Simulation summary

DFT (PBEsol) predicts that Mg2PdIn (F-43m, cubic) has a ΔEf of -0.38 eV atom⁻¹.
MACE-MPA-0 (machine-learned potential) predicts that Re2PtGa (Pmmm, orthorhombic) has a ΔEf of 0.16 eV atom⁻¹.
revPBE gives BaCaZr2O6 (Amm2, orthorhombic) a ΔEf of -3.21 eV atom⁻¹.
SevenNet-0 (machine-learned potential) predicts that MnOsSn (P63/mmc, hexagonal) has a ΔEf of 0.25 eV atom⁻¹.
MACE-MPA-0 (machine-learned potential) predicts that hexagonal ZrP has a ΔEf of -1.38 eV atom⁻¹.
TPSS gives Sn2GePb7 (Imm2, orthorhombic) (remark: doubtful: it includes the strain energy of another functional's geometry) a ΔEf of 0.31 eV atom⁻¹.
DFT (PBEsol) predicts that Hf3C2 (P63/mmc, hexagonal) has a ΔEf of -0.77 eV atom⁻¹.
DFT (PBEsol) gives ZnSc2S2Se2 (Cmm2, orthorhombic) (remark: doubtful: it includes the strain energy of another functional's geometry) a ΔEf of -1.25 eV atom⁻¹.
PET-OMat-S (machine-learned potential) gives CoNiCu (P3m1, trigonal) a ΔEf of 0.05 eV atom⁻¹.
revTPSS gives ordered PbS0.5Se0.5 (R-3m, rhombohedral) (remark: doubtful: it includes the strain energy of another functional's geometry) a ΔEf of -0.55 eV atom⁻¹.
r2SCAN+rVV10 gives Cd2Sb2O5 (P-3m1, trigonal) (remark: doubtful: it includes the strain energy of another functional's geometry) a ΔEf of -1.08 eV atom⁻¹.
DFT (r2SCAN) gives HfTi2CN2 (P-3m1, trigonal) a ΔEf of -1.70 eV atom⁻¹.
AM05 gives TiMoAl6 (Cmmm, orthorhombic) (remark: doubtful: it includes the strain energy of another functional's geometry) a ΔEf of -0.37 eV atom⁻¹.
WC predicts that MgCdPb2O4 (Pm) has a ΔEf of -1.40 eV atom⁻¹.
DFT-LDA gives Li2TaNbO6 (C2/m, monoclinic) a ΔEf of -2.94 eV atom⁻¹.
MACE-MPA-0 (machine-learned potential) predicts that ZrGeSi2O8 (Pm, monoclinic) has a ΔEf of -2.60 eV atom⁻¹.
DFT (PBE) gives WFeP8 (P-31c) a ΔEf of -0.30 eV atom⁻¹.
MACE-MPA-0 (machine-learned potential) gives MoReS3Se (Pm, monoclinic) (remark: doubtful: it includes the strain energy of another functional's geometry) a ΔEf of -0.58 eV atom⁻¹.
PBE+D3(BJ) predicts that PbCdSe2 (P-6m2, hexagonal) has a ΔEf of -0.25 eV atom⁻¹.
r2SCAN+rVV10 predicts that GeSi6C7 (R3m, rhombohedral) (remark: doubtful: it includes the strain energy of another functional's geometry) has a ΔEf of 0.69 eV atom⁻¹.
PET-OMAD-S (machine-learned potential) gives In2AlNSb2 (I-4m2, tetragonal) a ΔEf of 0.14 eV atom⁻¹.
PBE+D3(BJ) gives In8Te2Se3S3 (P3m1, trigonal) a ΔEf of -0.44 eV atom⁻¹.
DFT (r2SCAN) gives GeBi2Se2Te2 (I-4m2, tetragonal) a ΔEf of -0.11 eV atom⁻¹.
Experiment gives CaZrO3 (Pnma) a formation enthalpy of -1766.9 kJ/mol (298 K). MACE-MPA-0+D3(BJ) (machine-learned potential) predicts that cubic CaZrO3 (Pm-3m, cubic) (relaxed from Pm-3m) has a ΔEf of -3.29 eV atom⁻¹.